| Formula | Space group | Method | Split-off energy of the valence edge in r2SCAN [eV] | Spin splitting at the valence edge in r2SCAN [meV] | Linear coefficient of the valence edge's spin splitting in r2SCAN [eV Å] | Share of Rashba's pattern in the valence edge's spins in r2SCAN [%] | Share of the valence edge's spins on one axis in r2SCAN [%] |
|---|---|---|---|---|---|---|---|
| Ag₂ZnSiTe₄ | I4̄ | r²SCAN with spin-orbit coupling | 0.667 | 27 | 0.45 | 0.00 | 50 |